{"formula": "AsGaSe₂Te", "sg": "R3m", "xc": "r2SCAN+D3(BJ)", "density ρ [g cm⁻³]": 5.893, "mean nearest-neighbour distance [angstrom]": 2.671, "cell parameter a [angstrom]": 3.860, "unit-cell edge length c [angstrom]": 28.19, "mean bond length between the As site and its 6 nearest neighbours [angstrom]": 2.725}